DFT results

We ran PBEsol on HSE06 geometries on Y on Hf's site next to a vacancy of O in HfZrO4 (space group Pc) (polar orthorhombic phase, Hf and Zr in alternate (001) planes, charge 0, spin 1/2, on the O site with 2 Hf and 1 Zr at a mean 2.11 Å, about C1 symmetry, nucleus: O with 1 Hf at 2.00 Å, 1 Zr at 2.12 Å and 1 Y at 2.24 Å, 3.17 Å from the atom with the most spin) and found that its Fermi contact hyperfine coupling a_iso of ¹⁷O is -6.71 MHz, its ¹⁷O dipolar hyperfine coupling T (A∥ = a_iso + 2T) is -1.73 MHz, its ¹⁷O CQ is -1.09 MHz and its net spin within the atom's Voronoi cell is 0.029 electrons.

When a pair made of an interstitial H atom and Ga substituting for Mg (H_{i}–Ga_{Mg}) in rock-salt MgO (lowest-energy configuration for each charge state) is calculated with r²SCAN (remark: the pair may not be bound; not checked against measurements), the (2+/0) transition level above the valence band is 3.28 eV, the pressure coefficient of the energy separation from the VBM up to the (+2/0) level is 18 meV/GPa and the pressure derivative of the (+2/0) level depth below the conduction-band minimum is 43 meV/GPa.

We ran LAK on r2SCAN geometries on an O atom (bonded to 3 Ga at 1.83 to 1.97 Å) in amorphous Ga-Zn oxide (Ga:Zn = 5:1) (defect-free, quenched sample 7) (remark: such values missed their lab check; a learned potential made the glass) and found that its C_Q (e²qQ/h) of ¹⁷O is 4.94 MHz.

When the V_Ti–Cl complex in TiAl (space group P4/mmm, #123) is calculated with r2SCAN+rVV10 on rescaled r2SCAN geometries (remark: not checked against measurements; run without spin, though r2SCAN would give the crystal moments), the log₁₀ cv for 50% Cl trapping at 100 °C (cv in vacancies per host atom) is -37.1, the log₁₀ cv for 50% Cl trapping at 400 °C (cv in vacancies per host atom) is -21.2 and the log₁₀ cv for 50% Cl trapping at 800 °C (cv in vacancies per host atom) is -13.9.

When a shorted capacitor of tetragonal (P4mm) KNbO3 (001) between Au(001) electrodes (16 cation planes thick, ending in NbO2 below and KO above, fcc Au strained to fit the film, abrupt single-domain model, polarized toward the top interface) is calculated with PBEsol with a finer k-mesh on r2SCAN+rVV10 geometries (remark: the same calculation in HSE06 missed its lab check; sensitive to the k-mesh; a band edge is near the Fermi level in r2SCAN+rVV10, so carriers may spill into the film), the conduction-band offset from the electrode Fermi level (P away from the interface) is 0.14 eV, the φBn at the interface where P points from the film into the electrode is 1.20 eV, the φBp at the interface where P points from the electrode into the film is 1.42 eV and the Φp (P pointing toward the interface) is 0.35 eV.

We ran optB88-vdW//rev-vdW-DF2 on the reaction Rh(CH2CHCH2)(CO)2* → Rh(CO)2* + CH2CHCH2* on Si-terminated MnP-type RhSi(011) (axes b < a < c) precovered with 7.6 CH3 per nm² (slab area 1.58 × 10⁻¹⁴ cm² per cell) (remark: the same calculation in rev-vdW-DF2 missed its lab check on clean surfaces' barriers; the layer rearranges into a higher form than its reference, and a lower one may exist; the saddle has no imaginary mode on a rigid slab; the search may have missed a lower arrangement of the layer) and found that its activation energy from the adsorbed reactant is 0.23 eV.

We ran r²SCAN on the F-F pair (F off-centre on a vacant Mo site) in Mo (space group Im-3m) (108-site supercell) (remark: not checked against measurements; may include binding to the vacancy beside F; the two sharing one site, which wasn't tried, may be lower; the interaction reaches far, so further shells and periodic images may matter; only an order of magnitude, with no vibrational entropy) and found that its log10 of the equilibrium association constant K = [XY]/([X][Y]) in dilute solution at 100 °C (pair and free-solute concentrations per host atom) is 28.2 and its log10 of the equilibrium association constant K = [XY]/([X][Y]) in dilute solution at 400 °C (pair and free-solute concentrations per host atom) is 15.4.

When a pair made of the C self-interstitial and Sc substituting for Si (C_{i}–Sc_{Si}) in 4H-SiC (4H polytype, charge 0, spin 1/2, on the quasi-cubic site of Si, about Cs symmetry, nucleus: C with 4 Si at 1.87 to 1.89 Å, 3.01 Å from the atom with the most spin, mean of 2 alike) is calculated with HSE06, the ¹³C Fermi contact term a is 15.1 MHz, the dipolar ¹³C hyperfine coupling constant T (A∥ = a_iso + 2T) is 1.99 MHz, the net spin within the atom's Voronoi cell is 0.019 electrons, the s contribution to the site's PAW-sphere spin magnetisation is 0.002 electrons and the atomic p spin population ρp (PAW sphere) is 0.010 electrons.

When a Ga atom (bonded to 4 O; to 5 O without the defect; 2.10 Å from the defect) at an O vacancy (charge +2; the missing O was bonded to 2 In and 2 Ga; nearest metals Ga at 2.0 Å, Ga at 2.1 Å, In at 2.6 Å, In at 2.7 Å and In at 3.6 Å) in amorphous indium-gallium oxide (3:1 In:Ga) is calculated with HSE06 on r2SCAN geometries (remark: such values missed their lab check; a learned potential made the glass), the quadrupole interaction constant C_Q of the ⁷¹Ga nucleus is -15.3 MHz.

We ran r2SCAN on r2SCAN+rVV10 geometries on the adsorbed product of the step O-H* + O-GeI3* → (O)2GeI2* + HI (earlier: GeI4 binds at O-H and loses I as HI) on amorphous SiO2 surface at a coverage of 4.1 OH per nm² (adsorption density 0.69 nm⁻²) (remark: one small patch, and a learned potential made the glass; the surface is metastable, as it has a lower form; the product may have lower forms) and found that its change in vacuum level on adsorption (after minus before) is -0.20 eV.

We ran r2SCAN on HSE06 geometries on a pair made of Zn substituting for Al and Mg substituting for Al (Zn_{Al}–Mg_{Al}) in wurtzite AlN (space group P63mc, #186) (charge +1, spin 3/2, about C1 symmetry, nucleus: Mg with 4 N at 1.98 to 2.25 Å, part of the defect, 2.25 Å from the atom with the most spin) (remark: the ground state is unsure; the isotropic part lacks core polarization) and found that its A_iso(²⁵Mg) is 3.67 MHz and its ²⁵Mg axial hyperfine parameter b (A∥ = a + 2b) is -0.55 MHz.

When S-doped InN (P63mc, 6.25% of N sites substituted, 2.0×10²¹ cm⁻³) (neutral dopants in a periodic supercell, undoped r2SCAN lattice parameters, without SOC) is calculated with LAK on r2SCAN geometries (remark: not checked against measurements), the Fermi level position above the conduction band edge of the undoped host in the rigid-band approximation (RBA) at the same electron count is 2.016 eV and the g(EF) of the undoped host in the rigid-band model at equal electron concentration is 2.9e+21 per eV per cm³.

We ran PBEsol on HSE06 geometries on Cd on C's site in C (space group Fd-3m) (charge -1, spin 1/2, about C3v symmetry, nucleus: C with 3 C at 1.48 to 1.50 Å and 1 Cd at 1.90 Å, 3.09 Å from the atom with the most spin, mean of 3 alike) (remark: a mean over unlike nuclei or directions) and found that its ¹³C Fermi contact term a is 3.64 MHz, its dipolar ¹³C hyperfine coupling constant T (A∥ = a_iso + 2T) is 8.37 MHz and its net spin within the atom's Voronoi cell is 0.071 electrons.

We ran r²SCAN on an extra Mo atom in amorphous Y2Si2O7 (charge 0, mean over cells' lowest sites) (remark: not checked against measurements; a learned potential made the glass) and found that its solution energy with bulk molybdenum as the reference state is 3.89 eV and its solution energy with a gas-phase Mo atom as reference is -1.72 eV.

When a C atom (bonded to O and Co) of intact adsorbed CoCp(CO)2 on bare monoclinic HfO2(-111) (coverage 0.76 per nm²) is calculated with r2SCAN ΔSCF on r2SCAN+rVV10 geometries (remark: not checked against measurements; less sure, as electrons probably drifted into a level that the hole pulls down), the core-level C 1s binding-energy shift (relative to C bonded to O and Co in gaseous CoCp(CO)2) is -1.25 eV and the final-state (screening) part of the C 1s shift (relative to C bonded to O and Co in gaseous CoCp(CO)2) is -1.68 eV.

We ran PBEsol ΔSCF on HSE06 geometries on an O atom (bonded to 3 Al at 1.80 to 2.09 Å; 3.9 Å from the defect's centre; 2.7 Å into the amorphous Al2O3 from the interface) at interstitial H (charge +1; 0.1 Å into the amorphous Al2O3 from the interface) in a stack of amorphous SiO2 capped with amorphous Al2O3 (remark: atoms' shifts narrowly missed their lab check; one small model of the interface; includes a wider rearrangement of the stack) and found that its EB − ⟨EB⟩ for O 1s (average taken inside the amorphous Al2O3 without the defect) is 0.56 eV, its initial-state O 1s CLS vs. the mean line of the defect-free a-Al2O3 interior is 0.76 eV and its O 1s binding energy shift arising from final-state effects, relative to the average line inside the amorphous Al2O3 in the absence of the defect is -0.20 eV.

We ran harmonic transition-state theory on RPBE//rev-vdW-DF2 on the reaction SiH4* → SiH3* + H* on Co/Si-terminated CoSi(100) precovered with 0.6 iPr-dad per nm² (1.56 nm² cell, iPr-dad: 1,4-diisopropyl-1,4-diazabutadiene) (remark: the saddle has no imaginary mode on a rigid slab; the saddle is mainly another motion than the bond's breaking) and found that its lg(k_rev/s⁻¹) at 300 °C, site-normalised, unit coverages is 8.7 and its log10(reaction probability per collision from the gas) at 300 °C, site blocking by the layer ignored is -0.2.

We ran ωB97M-V/C-PCM//B3LYP-D4 on Si-N bond breaking in silicon nitride (modeled by the cluster Si(NH2)F2-NHSiH3) by an aqueous F⁻/NH4⁺ etchant (with 3 extra water molecules treated explicitly, 1 mol L⁻¹ preassembled etchant, via an associative pathway) (remark: this method missed its lab check; the change with temperature is unreliable; probably overstates the barrier, as another protonated group would leave first; ωB97M-V's Si-N barriers are far below those from measured etch rates) and found that its base-10 logarithm of the per-bond Eyring rate in s⁻¹ at 80 °C and a pre-associated etchant concentration of 1 mol L⁻¹ is 5.9.

When an O atom (bonded to C, and to Al of the surface) of intact adsorbed hexafluoroacetylacetone (enol) on bare Al(111) (coverage 0.91 per nm²) is calculated with RPBE ΔSCF on r2SCAN+rVV10 geometries (remark: its lab check passed, but had no case like this), the EB(O 1s) (EF = 0, calibrated to one experimental line) is 531.51 eV.

We ran r2SCAN+rVV10 on an isolated W atom adsorbed on Ru(0001) covered by two pseudomorphic Pt overlayers (remark: the added element's arrangement is assumed) and found that its energy in the hcp hollow less that in the fcc hollow is 0.115 eV.

We ran r2SCAN-D4//ωB97X-D3(BJ) on the protolytic elimination of HCl from GeClI3 + HI to form GeI4 in the gas phase (remark: the same calculation in ωB97M-V missed its lab check on activation energies) and found that its singlet TS enthalpy relative to isolated reactants (T = 298 K) is 120.6 kJ/mol.

We ran LAK on r2SCAN geometries on an O atom (bonded to 1 In, 1 Ga and 2 Zn; 2.57 Å from the defect) at interstitial H (charge -1; as H on metal; nearest metals In at 1.8 Å, Ga at 2.2 Å, Zn at 2.6 Å, Zn at 2.7 Å and Ga at 2.9 Å) in amorphous InGaZnO_x (In/Ga/Zn molar ratio 5/1/6) (remark: such values missed their lab check; a learned potential made the glass; usually not the lowest form at this charge) and found that its C_Q (e²qQ/h) of ¹⁷O is -3.84 MHz.

When a pair made of an interstitial F atom and a substitutional Zn impurity (F_{i}–Zn_{Si}) in Si-I (net magnetization 1 μB (q = 0), 0 μB (q = -1)) is calculated with HSE06 (remark: such energies were too low in their lab check), the classical (Franck-Condon) emission energy for radiative electron capture at charge 0 is 0.50 eV, the vertical excitation energy from the defect level to the CBM, initial charge state -1 is 0.85 eV, the Eem^vert (h⁺ capture, initial q = -1) is 0.29 eV and the vertical valence-band-to-defect transition energy, initial charge 0 is 0.64 eV.

When Y replacing Hf in the TiN(001) / a-HfO2 / TiN(001) stack with 5.2 O atoms per nm² in excess (2.8 Å from the outermost electrode layer at interface 1, site with 1 N + 7 O nearest neighbours, areal density 8.6×10¹³ cm⁻²) is calculated with LAK (remark: one site in one model), the defect-induced gain in Bader electrons of the electrode is -0.34 and the qB(Y), the net Bader charge is 2.27 e.